Computed values

| Crystal | Symmetry | Theory | Elastic constant C12 [GPa] | Elastic constant C13 [GPa] | Elastic constant C33 [GPa] | Elastic constant C44 [GPa] | Largest spin moment on one atom [μB] | Orbital moment of the most magnetic element [μB] |
|---|---|---|---|---|---|---|---|---|
| tetragonal PdPt2Co | P4/mmm | GGA-PBEsol | 131.7 | 191.6 | 335.6 | 116.6 | 1.957 | 0.052 |